{"compound": "ordered Sc0.5Al0.5N", "space_group": "No. 59", "method": "SCAN", "remark": "doubtful: it includes the strain energy of another functional's geometry", "ΔHf [eV per atom]": -1.8}
{"compound": "InTeS", "space_group": "Cmcm", "method": "PBEsol+D3(BJ)+SOC", "electronic DOS in a window of about ±0.2 eV centered on the Fermi energy [states/eV per atom]": 0.268}
{"compound": "HfZrTiTe6", "space_group": "No. 156", "method": "hybrid DFT (HSE06)", "computed VBM–CBM gap [eV]": 0.0}
{"compound": "YZnNiPb2", "space_group": "I-4m2", "method": "mTASK", "computed VBM–CBM gap [eV]": 0.0}
{"compound": "KNa2Au3P2", "space_group": "No. 166", "method": "rev-vdW-DF2", "volume per atom [Å³ per atom]": 23}
{"compound": "CaFe2Al3", "space_group": "No. 123", "system": "+3.38% shear, axes [110] and [001]", "method": "rev-vdW-DF2", "total magnetic moment per atom [μB/atom]": 0.2}
{"compound": "Hf2Zr2Al3", "space_group": "No. 191", "method": "DFT (r2SCAN)", "electronic DOS in a window of about ±0.2 eV centered on the Fermi energy [states/eV per atom]": 0.464}
{"compound": "Mn2WSi", "space_group": "Ama2", "method": "hybrid DFT (HSE06)", "S-wave velocity of the polycrystalline material [km/s]": 3.458, "Debye temperature from elastic wave velocities [K]": 502.2}
{"compound": "Ti6N", "space_group": "No. 65", "method": "MACE-MPA-0 (machine-learned potential)", "bulk modulus K [GPa]": 134}
{"compound": "SrPt2Al9", "space_group": "No. 191", "method": "DFT (r2SCAN)", "crystal density [g/cm3]": 5.187, "⟨dNN⟩ [Å]": 2.617, "unit-cell parameter a [Å]": 8.148, "c [Å]": 4.013, "⟨dNN⟩ (Pt site, 9-fold coordination) [Å]": 2.572}
{"compound": "TiTaNbIr", "space_group": "No. 216", "system": "-1.5% (001) biaxial strain", "method": "MS1", "electronic DOS in a window of about ±0.2 eV centered on the Fermi energy [states/eV per atom]": 0.715, "average electron speed at the Fermi level [10⁵ m/s]": 3.736, "total energy per atom referenced to zero strain [meV/atom]": 8.887, "mean in-plane stress (negative in compression) [GPa]": -5.836}
{"compound": "Mg2SiSe4", "space_group": "No. 121", "method": "r2SCAN+SOC", "computed minimum vertical band gap [eV]": 3.475}